First-principles data

1. chromium carbodiimide (R-3c), compare: mixture: RPBE against the same mixture RPBE energy relative to the mixture of competing phases 152 meV per atom
2. WTa5Te2 (P4mm), compare: mixture: RPBE against the same mixture RPBE energy relative to the mixture of competing phases 39 meV per atom
3. NbNiB (Cmcm), compare: mixture: RPBE against the same mixture RPBE energy relative to the mixture of competing phases -5 meV per atom
4. Be2MgH6 (Ibam), compare: mixture: RPBE against the same mixture RPBE energy relative to the mixture of competing phases 7 meV per atom
5. LuCo2B6 (Immm), compare: mixture: RPBE against the same mixture RPBE energy relative to the mixture of competing phases 47 meV per atom
6. W2Hf2SiH5 (P4/nmm), compare: mixture: RPBE against the same mixture RPBE energy relative to the mixture of competing phases 53 meV per atom
7. UMo4Ir15 (R-3m), compare: mixture: RPBE against the same mixture RPBE energy relative to the mixture of competing phases 35 meV per atom
8. Zr3YSi4 (Pmma), compare: mixture: RPBE against the same mixture RPBE energy relative to the mixture of competing phases 33 meV per atom